SnSi3 [Pmma], +1.5% uniaxial deformation along [010] by DFT-PBE => volume 23.9 Å³/atom
Cd2SeTe [P3m1] by LAK => volume 33.9 Å³/atom
Ca2ZnAs2 [I4/mmm] by PET-OMAD-S (machine-learned potential) => volume 27.1 Å³/atom
Hf2ZrVO8 [Cmmm], -2.4% biaxial strain in the (001) plane by MACE-MPA-0 (machine-learned potential) => volume 12.0 Å³/atom